First-principles data

Pu2Br3F (space group No. 12)
functional: r2SCAN+U
average volume per atom: 29 Å3/atom

Eu4Ir (space group No. 141)
functional: r²SCAN
europium site moment: 6.82 μB
iridium site moment: -0.28 μB

RhPd2In3 (space group No. 123)
functional: r²SCAN
Rh 4d contribution to N(EF) in states per eV per Rh atom: 0.88
Pd 4d contribution to N(EF) in states per eV per Pd atom: 0.21
In 5s contribution to N(EF) in states per eV per In atom: 0.058
In 5p contribution to N(EF) in states per eV per In atom: 0.28

LaIrSb2 (space group No. 65)
functional: HSE06
theoretical fundamental gap including spin–orbit effects: 0.00 eV

Sc2TaCo9 (space group No. 166)
functional: r²SCAN
net magnetization: 0.89 T
spin polarization at EF: -55 %

Cu2BCl6 (space group Ibam)
functional: r2SCAN+U+rVV10
Cu 3d contribution to N(EF) in states per eV per Cu atom: 0.33
B 2p contribution to N(EF) in states per eV per B atom: 0.002
Cl 3p contribution to N(EF) in states per eV per Cl atom: 0.059

Ba2Ag2Zn3 (space group C2/m)
functional: r²SCAN
real dielectric function ε1(633 nm): -7.2
imaginary part of the dielectric constant at a wavelength of 633 nm: 10

Ca2ZrIr3 (space group P63/mmc)
functional: r²SCAN
mean atoms-in-molecules (AIM) charge on Ca: 1.33 e
mean atoms-in-molecules (AIM) charge on Zr: 1.48 e
mean atoms-in-molecules (AIM) charge on Ir: -1.38 e

C15H8BrNS2 (space group No. 2)
functional: r2SCAN+rVV10
energy above the convex hull: 254 meV atom⁻¹
cohesive energy: 5.36 eV/atom
ρ: 1.82 g/cm^3

Yb(H2PO2)3 (space group No. 12)
functional: r2SCAN+rVV10
per-atom electron population of the occupied P(3p) states: 1.9
normalized first moment of the occupied P 3p projected density of states about the VBM: -5.27 eV
per-atom electron population of the occupied O(2p) states: 5.0
normalized first moment of the occupied O 2p projected density of states about the VBM: -2.83 eV

YMg7 (space group No. 139)
functional: r²SCAN
bulk modulus: 41 GPa

ReCl6 (space group No. 148)
functional: HSE06
theoretical band gap Eg: 0.5 eV